We ran scalar-relativistic r2SCAN on an isolated Hf⁰–Ir⁰ atom pair (lowest electronic state found) and found that its gap from the lowest to the next electron configuration found with the atoms 1 Å apart is 0.13 eV, its gap from the lowest to the next electron configuration found with the atoms 1.1 Å apart is 0.28 eV, its gap from the lowest to the next electron configuration found with the atoms 1.2 Å apart is 0.04 eV, its gap from the lowest to the next electron configuration found with the atoms 1.3 Å apart is 0.22 eV, its gap from the lowest to the next electron configuration found with the atoms 1.4 Å apart is 0.49 eV and its gap from the lowest to the next electron configuration found with the atoms 1.5 Å apart is 0.77 eV.
When an isolated V⁰–Cr⁰ atom pair (lowest electronic state found) is calculated with scalar-relativistic r2SCAN, the gap from the lowest to the next electron configuration found with the atoms 1.4 Å apart is 0.73 eV, the gap from the lowest to the next electron configuration found with the atoms 1.5 Å apart is 0.01 eV, the gap from the lowest to the next electron configuration found with the atoms 1.6 Å apart is 0.26 eV and the gap from the lowest to the next electron configuration found with the atoms 1.8 Å apart is 0.55 eV.
We ran scalar-relativistic r2SCAN on an isolated N⁰–Pd⁰ atom pair (lowest electronic state found) and found that its gap from the lowest to the next electron configuration found with the atoms 1 Å apart is 0.03 eV, its gap from the lowest to the next electron configuration found with the atoms 1.1 Å apart is 0.17 eV, its gap from the lowest to the next electron configuration found with the atoms 1.2 Å apart is 0.37 eV, its gap from the lowest to the next electron configuration found with the atoms 1.3 Å apart is 0.53 eV, its gap from the lowest to the next electron configuration found with the atoms 1.4 Å apart is 0.66 eV and its gap from the lowest to the next electron configuration found with the atoms 1.5 Å apart is 0.75 eV.
When an isolated S⁰–Te⁰ atom pair (lowest electronic state found) is calculated with scalar-relativistic r2SCAN, the gap from the lowest to the next electron configuration found with the atoms 0.8 Å apart is 0.87 eV.
When an isolated P⁰–Pd⁰ atom pair (lowest electronic state found) is calculated with scalar-relativistic r2SCAN, the gap from the lowest to the next electron configuration found with the atoms 1.8 Å apart is 0.07 eV and the gap from the lowest to the next electron configuration found with the atoms 2 Å apart is 0.21 eV.
When an isolated pair of neutral Ar and Rh atoms (lowest electronic state found) is calculated with scalar-relativistic r2SCAN, the gap from the lowest to the next electron configuration found with the atoms 2.4 Å apart is 0.02 eV, the gap from the lowest to the next electron configuration found with the atoms 2.6 Å apart is 0.12 eV, the gap from the lowest to the next electron configuration found with the atoms 2.8 Å apart is 0.08 eV and the gap from the lowest to the next electron configuration found with the atoms 3 Å apart is 0.05 eV.
When an isolated pair of neutral Co and Sb atoms (lowest electronic state found) is calculated with scalar-relativistic r2SCAN, the gap from the lowest to the next electron configuration found with the atoms 2 Å apart is 0.08 eV and the gap from the lowest to the next electron configuration found with the atoms 2.2 Å apart is 0.04 eV.
We ran scalar-relativistic r2SCAN on an isolated Ti⁰–Ru⁰ atom pair (lowest electronic state found) and found that its gap from the lowest to the next electron configuration found with the atoms 0.3 Å apart is 0.13 eV, its gap from the lowest to the next electron configuration found with the atoms 0.35 Å apart is 0.12 eV, its gap from the lowest to the next electron configuration found with the atoms 0.4 Å apart is 0.66 eV, its gap from the lowest to the next electron configuration found with the atoms 0.45 Å apart is 0.91 eV, its gap from the lowest to the next electron configuration found with the atoms 0.5 Å apart is 0.63 eV and its gap from the lowest to the next electron configuration found with the atoms 0.6 Å apart is 0.36 eV.
When an isolated pair of neutral Sc and Pb atoms (lowest electronic state found) is calculated with scalar-relativistic r2SCAN, the gap from the lowest to the next electron configuration found with the atoms 1.4 Å apart is 0.35 eV, the gap from the lowest to the next electron configuration found with the atoms 1.5 Å apart is 0.19 eV, the gap from the lowest to the next electron configuration found with the atoms 1.6 Å apart is 0.61 eV, the gap from the lowest to the next electron configuration found with the atoms 1.8 Å apart is 0.96 eV, the gap from the lowest to the next electron configuration found with the atoms 2 Å apart is 0.54 eV and the gap from the lowest to the next electron configuration found with the atoms 2.2 Å apart is 0.07 eV.
When an isolated Au⁰–Tl⁰ atom pair (lowest electronic state found) is calculated with scalar-relativistic r2SCAN, the gap from the lowest to the next electron configuration found with the atoms 1.6 Å apart is 0.35 eV.
When an isolated H⁰–Pb⁰ atom pair (lowest electronic state found) is calculated with scalar-relativistic r2SCAN, the gap from the lowest to the next electron configuration found with the atoms 0.9 Å apart is 0.09 eV, the gap from the lowest to the next electron configuration found with the atoms 1 Å apart is 0.50 eV and the gap from the lowest to the next electron configuration found with the atoms 1.1 Å apart is 0.88 eV.
We ran scalar-relativistic r2SCAN on an isolated C⁰–Tc⁰ atom pair (lowest electronic state found) and found that its gap from the lowest to the next electron configuration found with the atoms 1.3 Å apart is 0.04 eV and its gap from the lowest to the next electron configuration found with the atoms 1.4 Å apart is 0.18 eV.
We ran scalar-relativistic r2SCAN on an isolated pair of neutral Cs and Hg atoms (lowest electronic state found) and found that its gap from the lowest to the next electron configuration found with the atoms 1 Å apart is 0.20 eV, its gap from the lowest to the next electron configuration found with the atoms 1.1 Å apart is 0.58 eV, its gap from the lowest to the next electron configuration found with the atoms 1.2 Å apart is 0.85 eV, its gap from the lowest to the next electron configuration found with the atoms 1.8 Å apart is 0.88 eV, its gap from the lowest to the next electron configuration found with the atoms 2 Å apart is 0.69 eV and its gap from the lowest to the next electron configuration found with the atoms 2.2 Å apart is 0.51 eV.
We ran scalar-relativistic r2SCAN on an isolated pair of neutral Ar and Y atoms (lowest electronic state found) and found that its gap from the lowest to the next electron configuration found with the atoms 0.9 Å apart is 0.01 eV, its gap from the lowest to the next electron configuration found with the atoms 1 Å apart is 0.14 eV, its gap from the lowest to the next electron configuration found with the atoms 1.1 Å apart is 0.06 eV, its gap from the lowest to the next electron configuration found with the atoms 1.2 Å apart is 0.31 eV, its gap from the lowest to the next electron configuration found with the atoms 1.3 Å apart is 0.50 eV and its gap from the lowest to the next electron configuration found with the atoms 1.4 Å apart is 0.53 eV.
When an isolated Rh⁰–Ir⁰ atom pair (lowest electronic state found) is calculated with scalar-relativistic r2SCAN, the gap from the lowest to the next electron configuration found with the atoms 1.5 Å apart is 0.49 eV, the gap from the lowest to the next electron configuration found with the atoms 1.6 Å apart is 0.30 eV, the gap from the lowest to the next electron configuration found with the atoms 1.8 Å apart is 0.15 eV, the gap from the lowest to the next electron configuration found with the atoms 2 Å apart is 0.20 eV and the gap from the lowest to the next electron configuration found with the atoms 2.2 Å apart is 0.39 eV.
When an isolated Kr⁰–W⁰ atom pair (lowest electronic state found) is calculated with scalar-relativistic r2SCAN, the gap from the lowest to the next electron configuration found with the atoms 3.25 Å apart is 0.74 eV.